DFT results

TeSO4 in C2/c; r2SCAN+rVV10 (remark: has imaginary modes); most imaginary phonon frequency: -35 cm-1; highest phonon frequency: 1306 cm-1; highest longitudinal phonon frequency at gamma: 1306 cm-1
La2BiO5 in P21/c; DFT (r2SCAN) (remark: has imaginary modes); most imaginary phonon frequency: -350 cm-1
Ag2RuF6 in C2/m; DFT (r2SCAN) (remark: has imaginary modes); most imaginary phonon frequency: -15 cm-1; highest phonon frequency: 632 cm-1; highest longitudinal phonon frequency at gamma: 632 cm-1
SrGe2S5 in Fd-3m; r2SCAN+rVV10 (remark: has imaginary modes); most imaginary phonon frequency: -25 cm-1; highest phonon frequency: 479 cm-1
MgCrF5 in C2/c; r2SCAN+U (remark: has imaginary modes); most imaginary phonon frequency: -51 cm-1; highest phonon frequency: 751 cm-1; highest longitudinal phonon frequency at gamma: 751 cm-1
VMo2Se2S4 in P3m1; r2SCAN+rVV10 (remark: has imaginary modes); most imaginary phonon frequency: -12 cm-1
K3HSe2O8 in C2/c; DFT (r2SCAN) (remark: has imaginary modes); most imaginary phonon frequency: -612 cm-1; highest phonon frequency: 1616 cm-1; highest longitudinal phonon frequency at gamma: 1616 cm-1
AgRhSe2 in P63/mmc; DFT (r2SCAN) (remark: has imaginary modes); most imaginary phonon frequency: -35 cm-1; highest phonon frequency: 274 cm-1; highest longitudinal phonon frequency at gamma: 274 cm-1
BaPd2F11 in I4/mcm; DFT (r2SCAN) (remark: has imaginary modes); most imaginary phonon frequency: -57 cm-1
Sr3CrSbO7 in I4mm; r2SCAN+U (remark: has imaginary modes); most imaginary phonon frequency: -122 cm-1; highest phonon frequency: 856 cm-1; highest longitudinal phonon frequency at gamma: 801 cm-1
K2LiCuH4 in Fddd; DFT (r2SCAN) (remark: has imaginary modes); most imaginary phonon frequency: -32 cm-1; highest phonon frequency: 1389 cm-1
CuGaTiSe3 in Cmcm; DFT (r2SCAN) (remark: has imaginary modes); most imaginary phonon frequency: -105 cm-1
SrLa2PtO5 in P4/mbm; DFT (r2SCAN) (remark: has imaginary modes); most imaginary phonon frequency: -113 cm-1; highest phonon frequency: 716 cm-1
Ba6Ca2Ru3TaO18 in P3m1; DFT (r2SCAN) (remark: has imaginary modes); most imaginary phonon frequency: -66 cm-1; highest phonon frequency: 853 cm-1; highest longitudinal phonon frequency at gamma: 852 cm-1
TaS2 in R-3m; r2SCAN+rVV10 (remark: has imaginary modes); most imaginary phonon frequency: -67 cm-1; highest phonon frequency: 385 cm-1
RbMnH3 in P63/mmc; DFT (r2SCAN) (remark: has imaginary modes); most imaginary phonon frequency: -30 cm-1; highest phonon frequency: 1144 cm-1
SrBiBS4 in C2/m; r2SCAN+rVV10 (remark: has imaginary modes); most imaginary phonon frequency: -39 cm-1; highest phonon frequency: 918 cm-1; highest longitudinal phonon frequency at gamma: 914 cm-1
Rb2NaHoF6 in Fm-3m; DFT (r2SCAN) (remark: has imaginary modes); most imaginary phonon frequency: -37 cm-1; highest phonon frequency: 512 cm-1
BaSbO3 in R-3; DFT (r2SCAN) (remark: has imaginary modes); most imaginary phonon frequency: -97 cm-1; highest phonon frequency: 638 cm-1
GdBi4O8 in Cm; DFT (r2SCAN) (remark: has imaginary modes); most imaginary phonon frequency: -505 cm-1
Sr3Sc2MoO9 in C2/m; DFT (r2SCAN) (remark: has imaginary modes); most imaginary phonon frequency: -49 cm-1; highest phonon frequency: 820 cm-1
TaNb(PO4)3 in R3c; DFT (r2SCAN) (remark: has imaginary modes); most imaginary phonon frequency: -262 cm-1; highest phonon frequency: 1235 cm-1
ScPt2Sn in Fm-3m; DFT (r2SCAN) (remark: has imaginary modes); most imaginary phonon frequency: -46 cm-1; highest phonon frequency: 234 cm-1
SrCa2ZnO4 in Cmcm; DFT (r2SCAN) (remark: has imaginary modes); most imaginary phonon frequency: -70 cm-1; highest phonon frequency: 651 cm-1; highest longitudinal phonon frequency at gamma: 651 cm-1